Calculated properties

Crystal, Case, Method, Result
the product complex of the gas-phase protolysis Mo(CH2CHCH2)Cp(CO)2 + H2O2 → Mo(OOH)Cp(CO)2 + CH3CHCH2, singlet, ωB97X-D3(BJ), molybdenum–carbon distance for the bond that the reaction cleaves 2.24 Å; Mayer bond index of the Mo-C bond that the reaction cleaves 1.36; hydrogen–oxygen distance for the bond that the reaction cleaves 4.53 Å; Mayer bond index of the H-O bond that the reaction cleaves 0.00; r_Mo–O (bond formed during the reaction) 2.06 Å; Mo-O Mayer bond order (bond formed by the reaction) 0.79
reaction of Mo(CH₂CHCH₂)₄ with HCl to form Mo(CH₂CHCH₂)₃Cl and CH₃CHCH₂ in the gas phase, -, ωB97X-D3(BJ), "Mo–C bond distance (reacting bond, first reactant) 2.29 Å; Mayer bond order of the first reactant's reacting molybdenum–carbon bond 1.93; q(Mo) (Hirshfeld, reactant 1) 0.48 e; length of the hydrogen–chlorine bond that reacts in the second reactant 1.28 Å; MBO of the reacting H–Cl bond in reactant 2 0.99"